Calculated properties

Within PBEsol, NdMg$_{2}$La (Fm$\bar{3}$m, cubic) (remark: not the ground state) is found to have a magnetization M of 0.98 μB/atom.
Sr$_{2}$Mg$_{2}$SiGe (P2$_{1}$/m, monoclinic) was studied in PET-OMAD-S (machine-learned potential), where its atomic volume equals 25.3 A^3/atom.
Zr$_{3}$Ti$_{3}$Ir$_{2}$ (R32, rhombohedral) was studied in HISS, where its density of states within about 0.2 eV of the Fermi energy equals 0.676 states/eV per atom.
Within r2SCAN, Y$_{3}$O$_{2}$ (R$\bar{3}$m, rhombohedral) (at the lattice parameters of Y$_{3}$N$_{2}$) is found to have a nearest-neighbor distance averaged over all atoms of 2.462 Å and an average of the 6 shortest interatomic distances from the O site of 2.488 Å.
BaMg2LaFe (P4/mmm) was studied in PBEsol, where its crystallographic density D$_{x}$ equals 4.630 g cm⁻³, its nearest-neighbor distance averaged over all atoms equals 2.750 Å, its lattice parameter along the a axis equals 5.305 Å, its unit-cell parameter c equals 4.852 Å and its average of the 6 shortest interatomic distances from the Fe site equals 2.577 Å.
Within PET-OMAD-S (machine-learned potential), Cd4HgS4Te (Imm2) is found to have a polycrystalline shear modulus in the Voigt-Reuss-Hill approximation of 14.98 GPa, an E$_{VRH}$ of 41.19 GPa, a Poisson's ratio (Voigt–Reuss–Hill average) of 0.375, a longitudinal wave speed c$_{L}$ in a polycrystal of 3.635 km s⁻¹, a speed of sound (shear waves, polycrystal) of 1.627 km s⁻¹ and a Debye temperature (elastic) of 183.1 K.
CuAl$_{2}$O$_{4}$ spinel (uniaxial strain ∥ [111]: +1%, transverse dimensions constant) was studied in PBEsol, where its magnetization M equals 0.14 μB/atom.
Within HSE06, Sr$_{2}$GeO$_{2}$Te$_{2}$ (C2/m, monoclinic) is found to have a minimum first-shell coordination distance d$_{min}$ of Sr of 2.499 Å and a maximum distance from Sr to its first-shell neighbors of 2.573 Å.
Pt3GeS4 (Pmm2) was studied in PBEsol, where its atomic volume equals 18.8 A^3/atom.
B1 InN ((001) in-plane biaxial strain of -0.8%) was studied in GFN1-xTB (tight binding), where its lowest optical-branch frequency at the BZ center (negative for an imaginary mode) equals 244.5 cm⁻¹.
Within PBEsol, MoAu (Pm$\bar{3}$m, cubic) (remark: without LO-TO splitting) is found to have a highest phonon wavenumber at q = 0 (without LO–TO splitting) of 114 cm⁻¹.
Within PBEsol, Mn$_{2}$CuAl$_{2}$Ga (I4/mmm, tetragonal) is found to have an E$_{f}$ of -0.20 eV atom⁻¹.
LaYSn$_{2}$Sb$_{2}$O$_{12}$ (P31m, trigonal) ((0001) in-plane biaxial strain of +2.25%) was studied in PET-MAD-S 1.6 (machine-learned potential), where its E$_{strain}$ equals 12.04 meV per atom and its mean in-plane stress σ$_{∥}$ (positive = tensile) equals 6.141 GPa.
Within HSE06, BaSrSbBr (R3m) is found to have an atomic volume of 40.2 A^3/atom.
Within r2SCAN, a nanosheet of ZrSnSe$_{4}$ is found to have a vacuum work function of 6.18 eV.
Nb$_{5}$Si$_{3}$ (I4/mcm, tetragonal) (P = 4 GPa) was studied in r2SCAN, where its volume change equals -1.868 %.